1. clean TiN(100) surface, N atom (bonded to 2 C and Hf, and to Ti of the surface; N-C 1.47 Å, N-Hf 2.16 Å, N-surface Ti 2.29 Å) of intact adsorbed HfCp(NMe2)3, coverage 0.86 per nm²: RPBE ΔSCF on r2SCAN+rVV10 geometries (remark: not checked against measurements; the hole is probably overscreened in this small cell) core-level N 1s binding-energy shift (relative to N bonded to 2 C and Hf in gaseous HfCp(NMe2)3, a mean over 3 such atoms, after adding the adsorbate-free surface's work function) -0.72 eV
2. α-cristobalite SiO2(101) with 4.9 single silanols per nm², band of the bend of OH bonded to Hf and Si (one mode per cell) at the reacting site before the step O-HfCl3* + H2O2 → O-HfCl2(OOH)* + HCl (earlier: HfCl4 binds at O-H and loses Cl as HCl), 1.6 nm² cell: rev-vdW-DF2 (remark: not checked against measurements) infrared intensity I_⊥ (per cell, field perpendicular to the surface plane) 110 km/mol
3. cubic GaP, rhodium substitutional on gallium, net spin 3 μB at charge -1 and 2 μB at charge -2: HSE06 mass-weighted displacement ΔQ between charge states -1 and -2 2.39 amu^½ Å, maximum displacement of any atom between the q = -1 and q = -2 geometries 0.14 Å
4. bare NiSi(010), in the setting Pnma, whose b is the shortest axis, surface Si atom (bonded to 4 Ni, and to Cl and Nb of the adsorbate; 0.1 Å above the adsorbate-free surface's top heavy atom; one of 2 alike) beside reacted NbCl5 (split into Cl3Nb (on Ni and Si), Cl (on Si) and Cl (on Ni and Si)), coverage 0.89 per nm²: RPBE ΔSCF on r2SCAN+rVV10 geometries (remark: its lab check passed, but had no case like this; the thin slab distorts; the surface is metastable, as it has a lower form; other products may be lower) E_B(Si 2p3/2) (E_F = 0, calibrated to one experimental line) 100.04 eV, Si 2p3/2 BE shift from the substrate signal 0.37 eV
5. surface-bound NH2 on aluminum-terminated Ni2Al3(10-11): optB88-vdW//rev-vdW-DF2 (remark: the same calculation in rev-vdW-DF2 missed its lab check) formation energy (reference species: NH3(g), H2(g)) -1.70 eV
6. ScI3 on Al/Sc-terminated Al3Sc(111) with 8.6 preadsorbed CH3 per nm², 1.16 nm² cell: rev-vdW-DF2 max. Sc-I bond length (adsorbate) 2.70 Å
7. 4H-SiC, chlorine substitutional on carbon next to a phosphorus substitutional on silicon, 4H polytype, charge +2, Cs symmetry, local vibrational mode: the 3rd highest of 3, mostly of atoms other than the defect's P, in a phonon gap: RPBE at r2SCAN's lattice (remark: its lab check passed, but had no case like this) harmonic vibrational wavenumber 663 cm⁻¹
8. surface-hydroxylated anatase TiO2(001) (4.7 OH_t/nm²), surface Ti atom (bonded to 5 O, and to N of the adsorbate; 1.5 Å below the adsorbate-free surface's top heavy atom; one of 2 alike) beside intact adsorbed Hf(NMe2)4, coverage 0.78 per nm²: r2SCAN on r2SCAN+rVV10 geometries (remark: the real surface's full reconstruction is left out; at best metastable, as a reacted form is lower) atoms-in-molecules (AIM) charge on Ti in the ground state 2.29 e, initial-state Ti 2p3/2 CLS range over like atoms (max − min) 0.19 eV
9. monoclinic Ga2O3, phosphorus substitutional on oxygen, on the 4i site with 3 Ga neighbours at a mean 1.87 Å: HSE06 (remark: not checked against measurements) most positive stable charge state 7 e
10. reaction Co(iPr-dad)2* → Co(CH3CH(CH3)NCHCNCH(CH3)CH3)(iPr-dad)* + H* on Si-terminated CoSi2(111) precovered with 6.1 H per nm², 1.49 nm² cell, iPr-dad: 1,4-diisopropyl-1,4-diazabutadiene: optB88-vdW//rev-vdW-DF2 (remark: the same calculation in rev-vdW-DF2 missed its lab check on clean surfaces' barriers) forward barrier E_a,fwd, referenced to the adsorbed reactant 1.28 eV, ΔE_TS relative to the clean surface (gas-phase reference for both) 0.46 eV
11. γ-InSe (R3m) with Cl on 6.25% of the Se sites (1.1×10²¹ cm⁻³), bulk layered crystal, periodic array of neutral dopants, site beside 3 In (in its layer's upper half, along z), at the undoped r2SCAN+rVV10 lattice, no spin-orbit coupling: r2SCAN on r2SCAN+rVV10 geometries (remark: the same calculation in HSE06 missed its lab check) calculated Δ(E_C − E_V) on doping for the host-like band edges -0.119 eV
12. bare bixbyite Y2O3(111) surface, reaction YCl3(THF)* + 3 H* (on O) → Y vacancy holding 3 H + YCl3(THF)(g) at a top Y atom (originally bonded to 5 O), 1.94 nm² cell: r2SCAN+rVV10 (remark: not checked against measurements; a state may be metastable) desorption energy of the etching product 6.64 eV